Computed values

* tetragonal ZrV3 (P4/nmm, No. 129): RPA@r²SCAN (remark: doubtful: it includes the strain energy of another functional's geometry) formation energy per atom 0.08 eV/atom
* rock salt TiC (Fm-3m, No. 225): BLYP formation energy per atom -1.02 eV/atom [observed: formation enthalpy -184.1 kJ/mol, or -0.954 eV/atom (298.15 K, oxygen bomb calorimetry)]
* monoclinic Cr3PtAu4 (P2/m, No. 10): PET-OMat-S (machine-learned potential) formation energy per atom 0.09 eV/atom
* KClF6 (R-3m): DFT (PBEsol) formation energy per atom -1.28 eV/atom
* monoclinic Fe6Al2PN (C2/m, No. 12): DFT (r2SCAN) formation energy per atom -0.02 eV/atom
* InGaB5Sb7 (R3m): DFT (r2SCAN) formation energy per atom 0.34 eV/atom
* cubic LaZn3O4 (Pm-3n, No. 223): DFT (PBEsol) formation energy per atom -1.72 eV/atom
* TiPd (P4/nmm): DFT (PBEsol) formation energy per atom -0.54 eV/atom
* monoclinic Hf4CoNi3Si4 (Pm, No. 6): MACE-MPA-0 (machine-learned potential) formation energy per atom -0.89 eV/atom
* rock-salt ZrS (Fm-3m): DFT (r2SCAN) formation energy per atom -1.60 eV/atom
* RhCu6Pt (P-6m2): PET-OMat-S (machine-learned potential) formation energy per atom -0.04 eV/atom
* CrCo2Ir2ZnGa2 (P4mm): rVV10 (remark: doubtful: it includes the strain energy of another functional's geometry) formation energy per atom -0.17 eV/atom
* orthorhombic Ga5AsSe4 (Immm, No. 71): hybrid DFT (HSE06) formation energy per atom -0.35 eV/atom
* Hf2AlO (P63/mmc): DFT (PBEsol) formation energy per atom -1.37 eV/atom
* tetragonal Mg2Pt9Pd (P4/mmm, No. 123): PET-OMat-S (machine-learned potential) formation energy per atom -0.42 eV/atom
* tetragonal Ti2Ni4InGa (P4/mmm, No. 123): MS1 formation energy per atom -0.34 eV/atom
* tetragonal MgPbSe2 (P4/mmm, No. 123): DFT (PBEsol) formation energy per atom -0.78 eV/atom
* tetragonal MoCo3Si2 (P4/mmm, No. 123): DFT (PBEsol) formation energy per atom -0.44 eV/atom
* hexagonal Gd2O3 (P-3m1, No. 164): DFT (PBEsol) formation energy per atom -3.56 eV/atom [observed: Gd2O3 (Ia-3): formation enthalpy -1826.9 kJ/mol (298.15 K)]
* trigonal CuAg3Au3In5 (P3m1, No. 156): DFT (r2SCAN) formation energy per atom -0.03 eV/atom
* Cd4SnS4Te (R3m): DFT (PBEsol) formation energy per atom -0.45 eV/atom
* trigonal In6TeSe2S3 (P3m1, No. 156): PBEsol+D3(BJ) (remark: doubtful: it includes the strain energy of another functional's geometry) formation energy per atom -0.44 eV/atom
* Zr5Ir4Co (P4/mmm): DFT (PBEsol) formation energy per atom -0.70 eV/atom
* tetragonal In4GeSb2Se (I-42m, No. 121): DFT (r2SCAN) formation energy per atom -0.27 eV/atom
* monoclinic Mo2VTe6 (C2/m, No. 12): optB88-vdW (remark: doubtful: it includes the strain energy of another functional's geometry) formation energy per atom -0.20 eV/atom
* tetragonal Cu2CoAl3 (P4/mmm, No. 123): PET-OMat-S (machine-learned potential) formation energy per atom -0.34 eV/atom
* SnSe2 (I4/mcm): SevenNet-l3i5 (machine-learned potential) (remark: doubtful: it includes the strain energy of another functional's geometry) formation energy per atom -0.21 eV/atom [observed: SnSe2 (P-3m1): formation enthalpy -124.7 kJ/mol (298 K)]
* tetragonal BaCd4GeSi2 (P4/mmm, No. 123): SevenNet-0 (machine-learned potential) formation energy per atom -0.18 eV/atom
* Hf3Zr3VBi2 (P-62m): AM05 (remark: doubtful: it includes the strain energy of another functional's geometry) formation energy per atom -0.22 eV/atom
* hexagonal Cu6SbSn (P-6m2, No. 187): LAK (remark: doubtful: it includes the strain energy of another functional's geometry) formation energy per atom 0.09 eV/atom
* orthorhombic RbNa2Bi (Cmcm, No. 63): hybrid DFT (HSE06) (remark: doubtful: it includes the strain energy of another functional's geometry) formation energy per atom -0.42 eV/atom
* Hg4Ag (I4/m): DFT (PBEsol) formation energy per atom 0.05 eV/atom